ZrS (space group P4/nmm, No. 129) by r2SCAN => v_F (rms) 6.12 10⁵ m/s, ħω_p,a 6.95 eV, unscreened plasma frequency along b 6.95 eV, plasma frequency for light polarized along c 2.68 eV